At the HSE06 level, the Be(Si) defect in diamond cubic silicon (charge -1, spin 1/2, about C3v symmetry, nucleus: Be with 4 Si at 2.20 to 2.37 Å, part of the defect, 2.37 Å from the atom with the most spin) (remark: probably depends on the cell's size) shows an isotropic hyperfine coupling constant for ⁹Be of -1.83 MHz, an axial component b of the beryllium-9 hyperfine tensor (A∥ = A_iso + 2b) of -1.78 MHz, a C_Q(⁹Be) of 0.83 MHz, an electric field gradient asymmetry parameter of 0.00, a site spin magnetisation (Voronoi-cell integration) of 0.125 electrons and a spin-up minus spin-down s occupation in the atom's PAW sphere of 0.002 electrons.
At the HSE06 level, the Be(Si) defect in α-quartz silica in P3_221 (charge -1, spin 1/2, about C1 symmetry, nucleus: Be with 4 O at 1.55 to 1.65 Å, part of the defect, 1.65 Å from the atom with the most spin) shows an isotropic hyperfine coupling constant for ⁹Be of 3.99 MHz, an axial component b of the beryllium-9 hyperfine tensor (A∥ = A_iso + 2b) of 0.98 MHz, a C_Q(⁹Be) of 0.89 MHz, an electric field gradient asymmetry parameter of 0.76, a site spin magnetisation (Voronoi-cell integration) of -0.011 electrons and a spin-up minus spin-down s occupation in the atom's PAW sphere of -0.003 electrons.